α-cristobalite SiO2(101) surface with 4.9 single silanol groups per nm², band of the antisymmetric C-H stretch of CH3 bonded to C (mixed with the C-H stretch of CH2 bonded to C and N; 13 modes per cell) at the reacting site after the step O-H* + Hf(NEt2)4 → O-Hf(NEt2)3* + HNEt2, lateral cell size 1.6 nm²; r²SCAN+rVV10 (remark: such values missed their lab check in r2SCAN+rVV10; the product may have lower forms); harmonic wavenumber of the lowest mode in the band: 3078 cm⁻¹; ν̃_harm of the band's highest-wavenumber component: 3115 cm⁻¹